Crystal; System; Theory; Remark; Size of the quadrupole coupling C_Q of ²H (mean over the 5 sites where it's bonded to 1 In and 1 Ga) [MHz]
InGaZnO4 (amorphous, low density, 5.53 g/cm³); "H on metal at an O vacancy holding one H (charge -1; with two electrons trapped on metals)"; r2SCAN meta-GGA; "such values missed their lab check, which had only other elements; a learned potential made the glass; some sites may ionize in a larger cell; some sites aren't minima in HSE06; some sites include a lasting rearrangement of the glass; most sites are probably less stable than at charge +1"; 0.068